compound	symmetry	case	method	remark	result
bare rutile TiO2(110)	-	ordered monolayer of the thiol C4H10S (R-SH → RS* + H*, R = butyl, H* on a surface anion), surface density 3.49 molecules per nm², 2 in each cell	rev-vdW-DF2	this kind of calculation missed its lab check; sensitive to the slab's thickness; such changes were mostly too negative; protons moved, so the layer isn't quite the equation's product	work function shift ΔΦ on coating (vacuum-level step, excluding band bending) -1.27 eV
amorphous SiOCN with 11% H (modelled as Si40O40N18C10H14)	-	reaction Si-N + NH3 → Si-NH2 + H-N of one molecule with one Si-N bond, at one 1.8 Å bond picked for a low transition state, with the attacked Si bonded to 1 O, 2 N and 1 C, and the leaving N to 3 Si at angles of 111° and 131° to the bond, in the product	r2SCAN+rVV10	the glass is a bond-switching model	net Bader charge of the silicon atom under attack 3.07 e; QTAIM charge of the leaving N atom -1.99 e; Bader charge on the N atom of the molecule -1.63 e; QTAIM charge of the transferred H atom 0.45 e
interstitial oxygen in amorphous indium gallium zinc oxide (In:Ga:Zn = 1:3:2)	-	site of a peroxide dumbbell at defect charge 0, one O lying 1.87 Å from Ga and 2.05 Å from Zn, its partner 2.07 Å from Zn and 2.14 Å from In	HSE06	a learned potential made the glass; not checked against measurements, and a related check on crystals missed; the RPA puts such levels lower in energy; one site in one model	trap depth Ec − Et (0/2-) 1.19 eV
2-atom Pt cluster on the hydroxylated α-Al2O3(0001) surface (bridging OH density 15.3 nm⁻²)	-	unreacted with the surface	HSE06+D3(BJ)//r2SCAN+rVV10	the same calculation in r2SCAN+rVV10 missed its lab check	energy of the heaped or upright form less the flat-lying form -0.55 eV
BuOH adsorbed on bare W(110)	-	coverage 0.88 per nm², intact	r2SCAN+rVV10	this method missed its lab check	energy of adsorption, negative when adsorption is favorable -1.37 eV
amorphous form of AlOF	-	reaction Al* + F* + Hacac(g) → Al(acac)* + HF(g) at a top Al atom (originally bonded to 4 F and 2 O), after surface restructuring, in a cell of 1.39 nm²	HSE06-D3(BJ)//r2SCAN+rVV10	not checked against measurements; one site of one small amorphous model	reaction energy of ligand uptake -1.10 eV
rock salt Al0.83Sc0.17N with In on 2.08% of the cation sites	-	stress-free, one quasi-random Al39Sc8InN48 cell	r2SCAN+rVV10	-	mean atomic charge of Al from Bader analysis 2.53 e; mean atomic charge of Sc from Bader analysis 1.90 e; mean atomic charge of In from Bader analysis 1.72 e; mean atomic charge of N from Bader analysis -2.41 e
(433) twin boundary in MoSi2 with the C11b structure	-	-	r2SCAN	not checked against measurements	grain boundary energy 1.818 J m⁻²; interfacial excess volume per unit area 0.20 Å
the aqueous equilibrium [Cr(H2O)6]³⁺ + C2O4²⁻ ⇌ [Cr(C2O4)(H2O)4]⁺ + 2 H2O	-	ligand, in any protonation state: oxalate	LC-ωPBE-D3(BJ)/SMD//B3LYP-D4 with no outer waters	the same calculation in ωB97M-V/SMD missed its lab check; the method's mean absolute error on like measurements is 8.8 log units	log10 of the stability constant at 25 °C 26.5
bare (10-10) face of AlN	-	N atom (in C4H12NSi; bonded to 2 C and Si, and to Al of the surface) of reacted SiMe3(NMe2) (split into C4H12NSi (on Al and N) and CH3 (on Al)), adsorbate coverage of 1.08 per nm²	r2SCAN ΔSCF on r2SCAN+rVV10 geometries	its lab check passed, but had no case like this; other products may be lower	N 1s binding energy (referenced to the vacuum level of the adsorbate-free surface, calibrated to one measured line) 404.77 eV; ΔEB(N 1s) relative to the substrate line 3.66 eV; initial-state N 1s chemical shift referenced to the substrate signal 2.97 eV; N 1s core-level shift from the substrate line (final-state part only) 0.69 eV
diamond cubic silicon	Fd-3m	complex of Pt at a substitutional site and an interstitial C atom (Pt_{Si}–C_{i}), spin-1/2 center with charge +1, near-Cs symmetry	PBEsol on HSE06 geometries	-	integrated spin density summed over all C sites 0.42 electrons; integrated spin density summed over all Pt sites 0.01 electrons; integrated spin density summed over all Si sites 0.57 electrons
amorphous phase of In-Ga-Zn-O with 1:2:1 cation stoichiometry	-	O atom (bonded to 1 In, 1 Ga and 1 Zn; to 1 In, 1 Ga and 2 Zn without the defect; 3.40 Å from the defect) at an O vacancy holding one H (charge -1; as H on metal; the missing O was bonded to 1 In and 2 Ga; nearest metals In at 1.6 Å, Ga at 1.7 Å, Ga at 2.0 Å, Zn at 3.4 Å and In at 3.8 Å)	r2SCAN	such values missed their lab check; a learned potential made the glass; metals trap two of the electrons, and in HSE06 such forms are almost never as stable as charge +1	C_Q (e²qQ/h) of ¹⁷O 4.44 MHz; quadrupole asymmetry parameter η 0.37
gas-phase dissociation Ir(C4H6)⁻ → Ir⁻ + 1,3-C4H6	-	ligand: butadiene	ωB97M-V//ωB97X-D3(BJ)	not checked against measurements	dissociation energy at 0 K 1.67 eV
4H-silicon carbide	P63mc	complex of antisite C on the Si sublattice and an interstitial H atom (C_{Si}–H_{i}), 4H polytype, charge -1, Cs symmetry, local vibrational mode: the 3rd highest of 3, a bend or wag of H across its bond to C	HSE06 at r2SCAN's lattice	-	harmonic frequency 1358 cm^-1
pristine molybdenum (110) substrate	-	surface Mo atom (bonded to H and 10 Mo, and to N of the adsorbate; 0.1 Å above the adsorbate-free surface's top heavy atom) beside the adsorbed product of the step NH3 → NH2* + H* (NH3 dissociates at a bond to H), adsorbate coverage of 0.89 per nm²	r2SCAN ΔSCF on r2SCAN+rVV10 geometries	the product may have lower forms	Fermi-referenced Mo 3d5/2 XPS binding energy calibrated to a single measured peak 227.90 eV; ΔEB(Mo 3d5/2) relative to the substrate line 0.00 eV; initial-state Mo 3d5/2 chemical shift referenced to the substrate signal 0.13 eV; Mo 3d5/2 core-level shift from the substrate line (final-state part only) -0.13 eV
reaction 2 Ru(C6H6)(chd)(g) + 6 SiH3Cl(g) → Ru2Si3(s) + 2 C6H6(g) + 3 SiCl2(g) + 6 C2H2(g) + 11 H2(g)	-	chd: 1,3-cyclohexadiene	rev-vdW-DF2	this method missed its lab check, putting depositions too far uphill	electronic energy change of the reaction, ΔE 12.56 eV; reaction free energy ΔG(T = 200 °C, pi = 1 bar for each gas) 1.83 eV; reaction free energy ΔG(T = 300 °C, pi = 1 bar for each gas) -0.11 eV; reaction free energy ΔG(T = 400 °C, pi = 1 bar for each gas) -2.07 eV
2nd TS for In-N cleavage with HF2⁻(aq) as the etching species and the In(OH)F(H2O)-NHIn(OH)2(H2O) cluster standing in for InN	-	3 further explicit waters, etchant at 1 mol/L, a path on which the metal first binds the new group; at this point: In-F forms	ωB97M-V/SMD//B3LYP-D4	-	Wiberg bond index of the In–N bond to the leaving group 0.44; IAO net charge q(In) of the central atom 1.60 e; q_IAO(leaving N) -1.00 e; Wiberg bond order of the In–F bond being formed 0.08
aqueous half-reaction [MoO3F2(H2O)]²⁻ + e⁻ ⇌ [MoO2F2(OH)2]³⁻	-	-	PBE0-D3(BJ)/SMD//B3LYP-D4 with 12 explicit outer waters	the method's mean absolute error on like measurements is 0.19 V	E° vs SHE -0.96 V
amorphous Si3N4 with surface densities of 4.3 NH2 and 4.3 NH per nm²	-	RuO4 adsorbed on a full inhibitor layer of methanesulfonic acid (bound by MeSO3H + NH2* → CH3SO3* + NH3; 3.4 per nm²), less one molecule per cell,, surface cell area 1.16 nm²	optB88-vdW//r2SCAN+rVV10	not checked against measurements; one patch of a glass that a learned potential made; the slab has a lower form	non-dissociative adsorption energy (negative if bound) -0.79 eV
(101) surface of α-cristobalite SiO2 with 4.9 Q³ silanols per nm²	-	reaction O-AlEt2* + NH2 → O-AlEt(CH2CH2)* + NH3 (hydrogen abstraction by a radical; following O-H* + AlEt3 → O-AlEt2* + C2H6; the grafted Al is bonded to one O and one OH of the surface), cell area 1.63 nm²	rev-vdW-DF2//r2SCAN+rVV10	not checked against measurements	ΔE_rxn (separated reactants → separated products) -0.60 eV; ΔE_rxn from separated reactants to products still adsorbed on the surface -1.37 eV; energy change on desorption of the product molecule (adsorbed → gas) 0.76 eV
Si dangling bond (backed by two Si and one O) with P in place of the Si near the interface of Al2O3 on Si(001)	-	in the silicon, 0.6 Å away from interface 1 with Al2O3, top (001) face	HISS	one site in one model; the same calculation in HSE06 missed its lab check	energy of the 0/-1 charge transition level above the valence-band maximum of silicon 0.93 eV
substrate-free 1L 2H-MoTe2 with one Bi adatom	-	-	HSE06	such sites, shapes and spins missed their lab check	M_tot (spin only, q = +1) 2 μ_B; nearest-neighbor Bi–Te distance in charge state +1 2.87 Å; h_Bi above the outer atomic plane (q = +1) 2.71 Å; q_Bader(Bi), charge state +1 0.41 e; M_tot (spin only, q = 0) 3 μ_B; M_tot (spin only, q = -1) 0.0 μ_B
reaction Rh(C2H4)2(g) + e⁻ → Rh(C2H4)⁻(g) + C2H4⁺(g) + e⁻	-	-	r2SCAN-D4//ωB97X-D3(BJ)	not checked against measurements	Eth (thermochemical, 0 K) 11.16 eV
amorphous phase of In-Ga-Zn-O with 10:1:1 cation stoichiometry	-	O atom (bonded to 3 In; 3.19 Å from the defect) at an O vacancy holding one H (charge +1; as H on metal; the missing O was bonded to 3 In and 1 Zn; nearest metals In at 2.1 Å, In at 2.2 Å, Zn at 2.4 Å, In at 2.8 Å and In at 3.4 Å)	HSE06 on r2SCAN geometries	such values missed their lab check; a learned potential made the glass	C_Q (e²qQ/h) of ¹⁷O 5.28 MHz
1T-hafnium ditelluride	P-3m1	structure optimized with r2SCAN	r2SCAN with spin–orbit coupling	without dispersion, so weakly bound layers or chains may lie too far apart; it has a gap, or nearly one, in some functional, so may be no metal; the lattice has imaginary phonons at 295 K in one or more functionals	ρλ along the a axis at constant λ 87.7 ×10⁻¹⁶ Ω m²; c-axis ρ₀λ figure of merit in the constant-mean-free-path approximation 455 ×10⁻¹⁶ Ω m²; ρλ product (constant mean free path, from the direction-averaged conductivity) 120 ×10⁻¹⁶ Ω m²
the gas-phase reaction GaCl2 → GaCl + Cl	-	-	a collision-limit estimate on ωB97M-V//PBE0-D3(BJ)	not checked against measurements	upper limit of log10 k∞ (k∞ in s⁻¹) at 200 °C -5.9; upper limit of log10 k∞ (k∞ in s⁻¹) at 300 °C -2.2; upper limit of log10 k∞ (k∞ in s⁻¹) at 400 °C 0.4
Ni vacancy on Si-terminated fluorite NiSi2(111)	-	unreconstructed surface, lowest-energy termination	r2SCAN	not checked against measurements; which defect holds an off-stoichiometry is unsure; a lower form of the defect may exist; this ideal face wouldn't be stable in equilibrium	E_f,eff (300 °C, stoichiometric bulk reference) 0.64 eV
one absorbed water molecule (undissociated or split into a hydroxyl pair) in an amorphous oxide with cation ratio In:Ga:Zn = 3:2:1	-	mean over sites beside voids, Fermi level at the conduction band minimum, against water vapour	r2SCAN	a learned potential made the glass; not checked against measurements, and a related check on crystals missed; without dispersion	formation energy (charge 0, as two hydroxyls) -1.16 eV; formation energy (charge 0, as a whole molecule) -0.57 eV
isolated Mn⁰–Se⁰ atom pair	-	lowest-lying state found, measured from the free-atom dissociation limit	scalar-relativistic PBE0	not checked against measurements	pair potential V(r) at r = 1.2 Å 42.57 eV; pair potential V(r) at r = 1.3 Å 26.52 eV; pair potential V(r) at r = 1.4 Å 16.03 eV; pair potential V(r) at r = 1.5 Å 9.052 eV; pair potential V(r) at r = 1.6 Å 4.413 eV; pair potential V(r) at r = 1.8 Å -0.573 eV
polar orthorhombic (Pca21) HfO2 with Y on 6.25% of the cation sites and compensating vacancies on 1.56% of the O sites	-	(111) film at +1% biaxial strain, one quasi-random Hf30Y2O63 cell, single domain, axis 1 the long one and 3 along the polarization as counted from fluorite	LDA	not checked against measurements	elastic stiffness constant C11 381 GPa; elastic stiffness constant C22 393 GPa; elastic stiffness constant C33 388 GPa; elastic stiffness constant C23 130 GPa; elastic stiffness constant C13 120 GPa; elastic stiffness constant C12 151 GPa
gaseous BCl3⁻	-	doublet, anion of: boron trichloride	ωB97X-D3(BJ)	-	vibrational wavenumber in the harmonic approximation (mode 1 out of 6, lowest first) 218 cm^-1; vibrational wavenumber in the harmonic approximation (mode 2 out of 6, lowest first) 218 cm^-1; vibrational wavenumber in the harmonic approximation (mode 3 out of 6, lowest first) 322 cm^-1; vibrational wavenumber in the harmonic approximation (mode 4 out of 6, lowest first) 515 cm^-1; vibrational wavenumber in the harmonic approximation (mode 5 out of 6, lowest first) 711 cm^-1; vibrational wavenumber in the harmonic approximation (mode 6 out of 6, lowest first) 712 cm^-1
reaction BHI(g) + e⁻ → BI⁻(g) + H(g)	-	-	B2GP-PLYP-D3(BJ)//ωB97X-D3(BJ)	not checked against measurements	Eth (thermochemical, 0 K) 2.39 eV